{"compound": "pristine molybdenum (110) substrate", "system": "C atom (bonded to 3 C and O) of intact adsorbed tBuOH, θ = 0.89 nm⁻²", "method": "RPBE ΔSCF on r2SCAN+rVV10 geometries", "remark": "not checked against measurements", "core-level C 1s binding-energy shift (relative to C bonded to O and 3 C in gaseous tBuOH, after adding the adsorbate-free surface's work function) [eV]": -0.67}
{"compound": "monoclinic hafnium dioxide", "system": "complex formed by a W substitutional on Hf and a missing Hf atom, charge -3, spin 1/2, about C1 symmetry, nucleus: O with 1 W at 1.96 Å and 2 Hf at 2.09 to 2.15 Å, 1.96 Å from the atom with the most spin", "method": "r2SCAN on HSE06 geometries", "¹⁷O NQCC [MHz]": -2.74, "N↑ − N↓ in the atom's Voronoi cell [electrons]": 0.045}
{"compound": "transition state of the gas-phase ligand exchange SiH2(CH3)(N(CH3)2) + SiH4 → SiH3N(CH3)2 + SiH3CH3", "system": "on the singlet surface", "method": "ωB97X-D3(BJ)", "absolute frequency of the imaginary mode [cm⁻¹]": 482, "d(Si–Si) of the additional bond between the reactants [angstrom]": 2.58, "MBO(Si–Si) for the extra bond between the two reactants": 0.31, "Hirshfeld group charge Q of the atoms originating from the first reactant [e]": 0.07}
{"compound": "near-interface Si vacancy in Si2N2O/Si(001)", "system": "9.0 Å into the Si from interface 2, Si coordination 4", "method": "DFT (r2SCAN)", "remark": "one site in one model; the defect moves or rebonds away from this site; a broken-symmetry spin state; the same calculation in HSE06 missed its lab check", "effective correlation energy U (negative for negative-U behavior), charge state -1 [eV]": 0.29}
{"compound": "alpha-quartz silicon dioxide", "system": "complex formed by a S substitutional on O and a Sn substitutional on Si, charge -1, spin 1/2, about C1 symmetry, nucleus: S with 1 Si at 2.04 Å and 1 Sn at 2.49 Å, part of the defect, 2.49 Å from the atom with the most spin", "method": "r2SCAN on HSE06 geometries", "³³S quadrupolar coupling constant C_Q [MHz]": 19.5, "N↑ − N↓ in the atom's Voronoi cell [electrons]": 0.282}
{"compound": "amorphous gallium-zinc oxide (5:1 Ga:Zn)", "system": "O atom (bonded to 3 Ga; 3.87 Å from the defect) at an O vacancy (charge +2; the missing O was bonded to 4 Ga; nearest metals Ga at 2.0 Å, Ga at 2.1 Å, Ga at 2.3 Å, Ga at 2.4 Å and Ga at 3.6 Å)", "method": "DFT (r2SCAN)", "remark": "such values missed their lab check; a learned potential made the glass", "¹⁷O quadrupole coupling C_Q (eQV_zz/h) [MHz]": 5.78, "quadrupolar asymmetry": 0.75}
{"compound": "SiH2I2* dissociation to SiHI2* + H* on the Co/Si termination of CoSi(100), EtCp-precovered at 1.9 nm⁻²", "system": "slab area 1.56 × 10⁻¹⁴ cm² per cell", "method": "harmonic transition-state theory on r2SCAN+rVV10//rev-vdW-DF2", "remark": "the same calculation in rev-vdW-DF2 missed its lab check on clean surfaces' barriers; it may split as it lands; the slab's lower magnetic state isn't used", "log10(k_f/s⁻¹) at 200 °C": 11.1, "log10(k_f/s⁻¹) at 300 °C": 11.5, "log10(k_f/s⁻¹) at 400 °C": 11.8}
{"compound": "individual tungsten atom adsorbed on the (111) surface of aluminum under an equibiaxial compressive strain of 1.5%", "method": "r2SCAN+rVV10", "remark": "the adatom is metastable, as it's lower once it enters or rearranges the surface", "energy change on exchange with a surface atom [eV]": -3.635}
{"compound": "vapor-phase conversion of Rh(CH2CHCH2)(CO)2 into Rh(CH2CHCH2)Cl2(CO)2 via Cl2 oxidative addition", "method": "r2SCAN-D4 on a saddle from the learned potential OrbMol-v2", "remark": "not checked against measurements; DFT didn't confirm this saddle", "E_el(TS) − ΣE_el(isolated reactants) for the singlet path [kJ/mol]": 34.7}
{"compound": "an O vacancy in amorphous In-Ga-Zn oxide (In:Ga:Zn = 1:1:4)", "system": "156-atom sample no. 4, Fermi level at the conduction band minimum, against ½O2", "method": "hybrid DFT (HSE06)", "remark": "a learned potential made the glass; not checked against measurements", "E_form (q = +2, most stable site) [eV]": 2.46}
{"compound": "reaction Ru(CH2CHCHCH2)(PhEt)* → Ru(CH2CHCCH2)(PhEt)* + H* on Ru(10-15) precovered with 5.9 CO per nm²", "system": "1.69 nm² cell, PhEt: ethylbenzene", "method": "harmonic transition-state theory on optB88-vdW//rev-vdW-DF2", "remark": "the same calculation in rev-vdW-DF2 missed its lab check on clean surfaces' barriers; an adsorbed state may be short-lived; may be too fast, as any rise to the separated fragments isn't counted", "log10(k_f/s⁻¹) at 200 °C": 6.0, "log10(k_f/s⁻¹) at 300 °C": 7.2, "log10(k_f/s⁻¹) at 400 °C": 8.0}
{"compound": "amorphous oxide with a metal composition of In:Ga:Zn = 2:1:3", "system": "metal with a share of the trapped electrons at interstitial H (charge -1; with two electrons trapped on metals)", "method": "LAK on r2SCAN geometries", "remark": "such values missed their lab check; a learned potential made the glass; some sites may ionize in a larger cell; most sites include a lasting rearrangement of the glass; most sites are probably less stable than at charge +1", "mean absolute ⁷¹Ga NQCC (C_Q) across 5 sites where that atom is Ga [MHz]": 24.2, "minimum absolute ⁷¹Ga quadrupolar coupling constant C_Q among 5 sites where that atom is Ga [MHz]": 16.1, "max abs(C_Q) of ⁷¹Ga for 5 sites with Ga as that atom [MHz]": 34.0, "1σ spread of the ⁷¹Ga NQCC (C_Q, absolute value) across 5 Ga-occupied sites [MHz]": 7.8}
{"compound": "clean Ge(001)-2×1", "system": "reaction Si2Cl6(g) → Si2Cl5* + Cl* (dissociative adsorption; the two halves go to facing atoms of two dimer rows) at whichever two nearby dimer atoms give the lowest path (bare Ge and bare Ge), 2.56 nm² cell", "method": "transition-state theory on HSE06-D3(BJ)//r2SCAN+rVV10", "remark": "r2SCAN+rVV10 missed its lab check on barriers", "log10 of the number of barrier crossings per second per free site from the gas at 1 Torr, 500 °C": 4.4, "log10 k (s⁻¹) for barrier crossing from the initial state of the path, 300 °C": 10.8, "log10 k (s⁻¹) for barrier crossing from the initial state of the path, 400 °C": 11.0, "log10 k (s⁻¹) for barrier crossing from the initial state of the path, 500 °C": 11.2}
{"compound": "H abstraction from SiH3N(C(CH3)(NCH(CH3)2))(CH(CH3)2)* by the Ni-terminated δ-Ni2Si(100) surface (axes b < a < c) to form SiH2N(C(CH3)(NCH(CH3)2))(CH(CH3)2)* + H*", "method": "RPBE//rev-vdW-DF2", "remark": "a lower, chelated state may have been missed; it probably has a faster way to split; the top lies below the separated reactants or products", "activation energy from the adsorbed reactant [eV]": -0.10}
{"compound": "chlorinated rutile TiO2(110), with 2.6 terminal Cl and 2.6 bridging Cl per nm²", "system": "surface Ti atom (bonded to 5 O and Cl; 2.7 Å below the adsorbate-free surface's top heavy atom) beside reacted F2 (split into 2 × F (on Ti)), θ = 0.87 nm⁻²", "method": "PBEsol ΔSCF on r2SCAN+rVV10 geometries", "remark": "its lab check passed, but had no case like this; the substrate's Ti line converged slowly; other products may be lower; less sure, as electrons probably drifted into a level that the hole pulls down; less sure for a transition metal in a compound", "Ti 2p3/2 binding energy shift relative to the substrate peak [eV]": -0.19}
{"compound": "the reaction Rh(acac)(CO)2* → Rh(acac)(CO)* + CO* on Rh(111) precovered with 6.4 CH3 per nm²", "system": "1.57 nm² cell, acac: acetylacetonate", "method": "harmonic transition-state theory on optB88-vdW//rev-vdW-DF2", "remark": "the same calculation in rev-vdW-DF2 missed its lab check on clean surfaces' barriers; any barrier to entering the layer is left out; may be too fast, as any rise to the separated fragments isn't counted", "log10 of the probability of reaction per impinging gas molecule at 300 °C, provided the layer does not block it": 0.0}
{"compound": "CH2OH* → CHOH* + H* step on Al-terminated D0₂₃-ZrAl3(110)", "method": "rev-vdW-DF2", "remark": "this method missed its lab check", "activation energy from the adsorbed reactant [eV]": 1.41}
{"compound": "gas-phase dissociation AsCl2(OiPr)⁺ → AsCl(OiPr)⁺ + Cl", "method": "ωB97M-V//ωB97X-D3(BJ)", "remark": "not checked against measurements; the ion is at best metastable", "energy of dissociation at 0 K [eV]": 1.14}
{"compound": "amorphous oxide with a metal composition of In:Ga:Zn = 1:4:1", "system": "O atom (bonded to 2 In and 1 Ga; 3.24 Å from the defect) at an O vacancy with one H 2.0 Å away (charge -1; as H on metal; the missing O was bonded to 1 In and 2 Ga; the metals nearest to the vacant site are Ga at 1.5 Å, In at 1.6 Å, Ga at 2.3 Å, Ga at 3.3 Å and Zn at 3.6 Å)", "method": "HSE06 on r2SCAN geometries", "remark": "such values missed their lab check; a learned potential made the glass; metals trap two of the electrons, and in HSE06 such forms are almost never as stable as charge +1", "¹⁷O quadrupole coupling C_Q (eQV_zz/h) [MHz]": 5.81}
{"compound": "bare AlN (10-10) substrate", "system": "surface Al atom (bonded to 3 N, and to F of the adsorbate; 0.1 Å above the adsorbate-free surface's top heavy atom) beside reacted hexafluoroacetylacetone (enol) (split into C5H2F5O2 (on Al and N) and F (on Al)), θ = 1.08 nm⁻²", "method": "r2SCAN+rVV10", "remark": "other products may be lower", "minimum bond distance r_min(Al–N) [angstrom]": 1.82, "longest Al–N bond length [angstrom]": 1.94, "Al(surface)-F(adsorbate) bond distance [angstrom]": 1.68}
{"compound": "cleavage of the Si–O bond in Si(CH3)(OH)2-OSiH3, a molecular model of low-k organosilicate glass, by aqueous H3PO4", "system": "cluster-continuum, 1 added explicit waters, etchant at 1 M, addition–elimination via an adduct", "method": "ωB97M-V/SMD//B3LYP-D4", "remark": "this method missed its lab check", "gas-phase electronic component of the free-energy barrier at 25 °C [kJ/mol]": 52.5, "contribution of implicit solvation to the free energy of activation at 25 °C [kJ/mol]": -19.1, "zero-point vibrational energy (ZPVE) contribution to the Gibbs energy of activation at 25 °C [kJ/mol]": 5.2, "thermal enthalpy term ΔH‡_therm of the Gibbs energy of activation at 25 °C [kJ/mol]": -0.9, "−TΔS‡ at 25 °C [kJ/mol]": 52.9}
{"compound": "amorphous gallium-zinc oxide (1:1 Ga:Zn)", "system": "Ga atom (bonded to 4 O; 3.80 Å from the defect) at interstitial H (charge -1; as a hydroxyl; nearest metals Zn at 2.2 Å, Zn at 2.5 Å, Ga at 2.7 Å, Ga at 2.8 Å and Ga at 3.0 Å)", "method": "DFT (r2SCAN)", "remark": "such values missed their lab check; a learned potential made the glass; metals trap two of the electrons", "⁷¹Ga quadrupolar coupling constant C_Q [MHz]": 22.2, "quadrupolar asymmetry": 0.68}
{"compound": "lead-doped GaAs (F-43m) with a dopant concentration of 6.9×10²⁰ atoms/cm³ (3.12% of the gallium replaced)", "system": "periodically repeated neutral dopants, lattice constants fixed at the undoped r2SCAN values", "method": "DFT (r2SCAN)", "mean linear strain ε_lin if the fixed-cell constraint were released [%]": 0.504, "linear lattice strain per unit dopant concentration [Å³]": 7.35}
{"compound": "HfC (hafnium monocarbide)", "space_group": "Fm-3m", "system": "Sn substitutional on C", "method": "DFT (r2SCAN)", "remark": "not checked against measurements", "defect formation energy of dissolved Sn, carbon chemical potential from diamond, Sn from its bulk [eV]": 6.97}